Q: What does HSE06-D3(BJ) on r2SCAN+rVV10 geometries give for a HfS<sub>2</sub>-supported HfSSe layer (Se-Hf-S upward) in AbC CaB registry (sites lettered from the bottom, anions in capitals, strained to a common lattice) (remark: not checked against measurements)?
A: The electrostatic potential step (vacuum above minus below) is 28.7 mV.

Q: What does rev-vdW-DF2 on r2SCAN+rVV10 geometries give for one He atom in amorphous GeSe (at one cell's lowest site, centred 2.75 Å from the nearest atom of the undisturbed glass, closest contact He to Se 2.82 Å) (remark: not checked against measurements; a learned potential made the glass)?
A: The solution energy (from the free gas, negative if bound) is 0.23 eV.

Q: What does r2SCAN give for a vacancy of O next to a vacancy of O in alpha-Al2O3 (R-3c) (net spin 0 μB at charge 0 and 1 μB at charge -1)?
A: The mass-weighted displacement ΔQ between the charge states (0/-1) is 2.30 amu^½ Å and the largest displacement of an atom between the charge states (0/-1) is 0.27 Å.

Task: estimate the r2SCAN with HSE06 band edges + a polaron self-interaction correction result for Cu at the In position in indium aluminum phosphide InAlP<sub>2</sub> (No. 115) (with the pure elements as reservoirs) (remark: not checked against measurements).
Answer: formation energy with Fermi level in mid gap 1.63 eV and most stable charge with Fermi level in mid gap -1 e